Computed values

We ran HSE on the (10-11) facet of yttrium chromium germanide YCr6Ge6 (space group P6/mmm, hexagonal) (film thickness 11.6 Å) and found that its work function φ is 4.62 eV.
We ran vdW-DF-C09 on the (100) facet of barium silver indium phosphide BaAgInP2 (space group C2/m, monoclinic) (film thickness 12.9 Å) (remark: doubtful: it includes the strain energy of another functional's geometry) and found that its surface formation energy is 0.58 J m-2.
We ran GGA-PBEsol on Rb2CdSbH (010) (space group P2_1/m, monoclinic) (film thickness 4.7 Å) and found that its E_vac − E_VBM is 2.65 eV.
We ran HSE on the (10-10) facet of ThNiAl intermetallic (space group P-62m, hexagonal) (film thickness 18.0 Å) and found that its work function φ is 2.97 eV.